Calculated properties

Task: estimate the r2SCAN+SOC result for Ti3VSiC2 (Cmcm) (on the lattice of HfTi3SiC2).
Answer: N(E) within ~0.4 eV of E_F 0.468 states/eV per atom

Task: estimate the DFT-PBEsol result for orthorhombic ordered Ga0.2Al0.8As0.2Sb0.8 (Imm2).
Answer: theoretical smallest direct gap 0.554 eV